{"formula": "homogeneous gas-phase protolytic reaction between Al(CH3)3 and HCl producing Al(CH3)2Cl and CH4", "xc": "ωB97M-V//ωB97X-D3(BJ)", "enthalpy change from reactants to products at 298 K [kJ mol⁻¹]": -173.7, "Gibbs free energy of reaction at 100 °C and 1 bar [kJ mol⁻¹]": -172.3, "Gibbs free energy of reaction at 200 °C and 1 bar [kJ mol⁻¹]": -172.0, "Gibbs free energy of reaction at 300 °C and 1 bar [kJ mol⁻¹]": -171.5, "Gibbs free energy of reaction at 400 °C and 1 bar [kJ mol⁻¹]": -170.9}
{"formula": "gas-phase reaction Ir(cod)Cp → IrCp + cod", "case": "cod: 1,5-cyclooctadiene", "xc": "optB88-vdW//PBE0-D3(BJ)", "remark": "not checked against measurements", "molar enthalpy of reaction at 298 K [kJ mol⁻¹]": 479.1}
{"formula": "gas-phase reaction TeH(iPr) → Te + C3H8", "xc": "ωB97M(2)//PBE0-D3(BJ)", "remark": "not checked against measurements; spin-orbit coupling is treated only roughly", "reaction enthalpy change, ΔH_rxn (298 K) [kJ mol⁻¹]": 75.7}
{"formula": "the gas-phase silylation Ru(EtCp)2 + SiH4 → Ru(EtCp)(SiH3) + EtCpH", "case": "EtCpH: 1-ethylcyclopentadiene", "xc": "PW6B95-D3(BJ)//ωB97X-D3(BJ)", "remark": "not checked against measurements", "enthalpy change from reactants to products at 298 K [kJ mol⁻¹]": 299.3}
{"formula": "reaction in which gaseous Ir(acac)(CO)2 and SiCl4 swap ligands to produce gaseous IrCl(CO)2 and SiCl3OC(CH3)(CHC(CH3)(O))", "case": "acac: acetylacetonate", "xc": "ωB97M-V//ωB97X-D3(BJ)", "remark": "not checked against measurements", "enthalpy change from reactants to products at 298 K [kJ mol⁻¹]": 105.5, "Gibbs free energy of reaction at 100 °C and 1 bar [kJ mol⁻¹]": 91.1, "Gibbs free energy of reaction at 200 °C and 1 bar [kJ mol⁻¹]": 87.6, "Gibbs free energy of reaction at 300 °C and 1 bar [kJ mol⁻¹]": 84.2, "Gibbs free energy of reaction at 400 °C and 1 bar [kJ mol⁻¹]": 80.8}
{"formula": "gas-phase reaction SiH3(NiPr2) + NH3 → SiH2(NH2)(NiPr2) + H2", "xc": "PBE0-D3(BJ)", "reaction enthalpy change, ΔH_rxn (298 K) [kJ mol⁻¹]": -47.7, "ΔS(298 K, 1 bar) for the reaction [J/(mol K)]": -33}
{"formula": "addition channel of the gas-phase WOF4 + SiH4 reaction leading to W(SiH3)(OH)F4", "xc": "PBE0-D3(BJ)//ωB97X-D3(BJ)", "remark": "not checked against measurements", "enthalpy change from reactants to products at 298 K [kJ mol⁻¹]": 102.9}
{"formula": "gas-phase abstraction Ir(acac)(CO)2 + CH3 → Ir(CH3C(O)CHC(CH2)O)(CO)2 + CH4", "case": "acac: acetylacetonate", "xc": "PW6B95-D3(BJ)//ωB97X-D3(BJ)", "remark": "the same calculation in ωB97M-V missed its lab check on transition metals' reaction enthalpies", "enthalpy change from reactants to products at 298 K [kJ mol⁻¹]": -52.7}
{"formula": "the gas-phase reaction SbH2(NMe2) → SbH3 + MeN=CH2", "xc": "ωB97M-V//PBE0-D3(BJ)", "remark": "not checked against measurements", "reaction enthalpy change, ΔH_rxn (298 K) [kJ mol⁻¹]": 70.9, "Gibbs free energy of reaction at 298 K and 1 bar [kJ mol⁻¹]": 27, "Gibbs free energy of reaction at 500 K and 1 bar [kJ mol⁻¹]": -3, "Gibbs free energy of reaction at 700 K and 1 bar [kJ mol⁻¹]": -32}
{"formula": "gas-phase reaction TaF4(NHMe) → TaHF4 + HN=CH2", "xc": "ωB97M(2)//PBE0-D3(BJ)", "remark": "not checked against measurements", "reaction enthalpy change, ΔH_rxn (298 K) [kJ mol⁻¹]": 234.8}
{"formula": "the gas-phase oxidative addition Pt(acac)2 + H2 → PtH2(acac)2", "case": "acac: acetylacetonate", "xc": "PW6B95-D3(BJ)//ωB97X-D3(BJ)", "remark": "the same calculation in ωB97M-V missed its lab check on transition metals' reaction enthalpies", "enthalpy change from reactants to products at 298 K [kJ mol⁻¹]": 19.6}
{"formula": "the gas-phase ligand exchange In(CH3)3 + Si2H6 → InH(CH3)2 + CH3SiH2SiH3", "xc": "ωB97M-V//ωB97X-D3(BJ)", "remark": "not checked against measurements", "enthalpy change from reactants to products at 298 K [kJ mol⁻¹]": -20.7, "Gibbs free energy of reaction at 100 °C and 1 bar [kJ mol⁻¹]": -22.1, "Gibbs free energy of reaction at 200 °C and 1 bar [kJ mol⁻¹]": -22.9, "Gibbs free energy of reaction at 300 °C and 1 bar [kJ mol⁻¹]": -23.8, "Gibbs free energy of reaction at 400 °C and 1 bar [kJ mol⁻¹]": -24.7}
{"formula": "gas-phase reaction Lu(NEt2)3 → LuH(NEt2)2 + EtN=CHMe", "xc": "ωB97M-V//PBE0-D3(BJ)", "remark": "not checked against measurements", "reaction enthalpy change, ΔH_rxn (298 K) [kJ mol⁻¹]": 174.0, "Gibbs free energy of reaction at 298 K and 1 bar [kJ mol⁻¹]": 115, "Gibbs free energy of reaction at 500 K and 1 bar [kJ mol⁻¹]": 71, "Gibbs free energy of reaction at 700 K and 1 bar [kJ mol⁻¹]": 28}
{"formula": "gas-phase oxidative-addition pathway from IrH(CO)3 + H2O to IrH2(OH)(CO)3", "xc": "ωB97M-V//ωB97X-D3(BJ)", "remark": "this method missed its lab check on transition metals' reaction enthalpies", "enthalpy change from reactants to products at 298 K [kJ mol⁻¹]": 5.9, "Gibbs free energy of reaction at 100 °C and 1 bar [kJ mol⁻¹]": 62.5, "Gibbs free energy of reaction at 200 °C and 1 bar [kJ mol⁻¹]": 77.7, "Gibbs free energy of reaction at 300 °C and 1 bar [kJ mol⁻¹]": 92.8, "Gibbs free energy of reaction at 400 °C and 1 bar [kJ mol⁻¹]": 107.7}
{"formula": "homogeneous gas-phase protolytic reaction between AlCl3 and CH3OH producing Al(CH3O)Cl2 and HCl", "xc": "r2SCAN-D4//ωB97X-D3(BJ)", "enthalpy change from reactants to products at 298 K [kJ mol⁻¹]": 14.5}
{"formula": "gas-phase reaction cyclo[C(C(CH2)(CH3))CHCHC(CH3)CHCH] → cyclo[C(C(CH2)(CH3))CHCHC(CH2)CHCH] + H", "xc": "optB88-vdW//PBE0-D3(BJ)", "remark": "not checked against measurements", "molar enthalpy of reaction at 298 K [kJ mol⁻¹]": 356.1}